Simulation summary

Compound, Symmetry, Case, Theory, Electronic DOS in a window of about ±0.4 eV centered on the Fermi energy [states/eV per atom]
Nb3W2C2N3, P3m1, "V_W× center (site 1 of 2), calculated in a cell of 40 atoms", DFT (PBE), 0.274